r2SCAN predicts that Ca2TiO4 in P42/ncm (remark: without LO-TO splitting) has an ω_max(Γ) of 832 1/cm.
r2SCAN gives BaSiO3 in P212121 (remark: without LO-TO splitting) an ω_max(Γ) of 1037 1/cm.
Measurements on PbSe (Fm-3m) find a zone-centre TO phonon of 44 cm⁻¹ (300 K). r²SCAN+rVV10 predicts that rock-salt PbSe in No. 225 (remark: without LO-TO splitting) has an ω_max(Γ) of 44 1/cm.
r2SCAN gives tetragonal ZnB2Se4 in No. 82 (remark: without LO-TO splitting) an ω_max(Γ) of 597 1/cm.
r²SCAN+rVV10 predicts that monoclinic Mo4O11Br2 in No. 5 (remark: without LO-TO splitting) has an ω_max(Γ) of 946 1/cm.
r2SCAN predicts that monoclinic TiCa2GeO6 in No. 11 (remark: without LO-TO splitting) has an ω_max(Γ) of 825 1/cm.
r2SCAN gives cubic LiRbSiF6 in No. 216 (remark: without LO-TO splitting) an ω_max(Γ) of 693 1/cm.
r2SCAN gives tetragonal Mg2BaSb2 in No. 139 (remark: without LO-TO splitting) an ω_max(Γ) of 269 1/cm.